DFT results

C12H13Br2N3Pd in P-1 by r2SCAN+rVV10 shifted to the HSE06 gap → optical absorption edge at 1 μm⁻¹ (direct transitions only) 3.91 eV, calculated energy difference ΔE (absorption onset minus band gap) 0.16 eV, optical absorption edge at 10 μm⁻¹ (direct transitions only) 4.15 eV, direct absorption coefficient at 589 nm 0.00 per μm, ideal solar cell efficiency η (thickness L = 0.5 μm, direct absorption) 0.2 %
Y3Cu5 in Cmcm by DFT (r2SCAN) → ε_2^inter(0.5 eV) 103, ε_2^inter(0.75 eV) 73, ε_2^inter(1 eV) 49, ε_2^inter(1.25 eV) 35, ε_2^inter(1.5 eV) 24, ε_2^inter(2 eV) 11
Mg8Ga2Ge in C2/m by DFT (r2SCAN) → single-crystal elastic constant C44 30.4 GPa, single-crystal elastic constant C55 19.3 GPa, single-crystal elastic constant C66 29.6 GPa, single-crystal elastic constant C15 -12.2 GPa, single-crystal elastic constant C25 0.6 GPa, single-crystal elastic constant C35 4.1 GPa
V6W5Cr in Immm by DFT (r2SCAN) → elastic shear modulus 74.5 GPa, elastic modulus 201 GPa, Poisson's ratio ν 0.35, crystal density 12.5 g/cm^3, hydrostatic bulk modulus 223 GPa, A_U 0.51
CuAu2F6 in C2/c by DFT (r2SCAN) → hole mass m_h at 13 degrees from [10−1] 6.1 m_e, hole mass m_h at 20 degrees from [101] 14 m_e, b-axis hole effective mass 16 m_e
Ba3MnRu2O9 in P-3m1 by r2SCAN+U → bulk-to-shear modulus ratio 1.88, v_l 6.04 km/s, transverse speed of sound 3.37 km/s, average sound velocity 3.75 km/s, Debye temp. 471 K, lower limit of lattice thermal conductivity 1.3 W m-1 K-1
Ag2ScAsSe4 in Imma by r2SCAN shifted to the HSE06 gap → long-wavelength index of refraction 4.04, high-frequency relative permittivity 16.3, 589 nm refractive index 5.57, long-wavelength refractive-index anisotropy 0.235, birefringence at a wavelength of 589 nm 0.239, optical absorption edge at 1 μm⁻¹ (direct transitions only) 1.24 eV
ZrIrSn in P-62m by DFT (r2SCAN) → formation enthalpy -0.81 eV/atom